Computed values

Nb₂Mo₃O₁₄ (R3̄m, no. 166); HSE06; calculated least direct gap 2.54 eV; density 3.94 g/cm³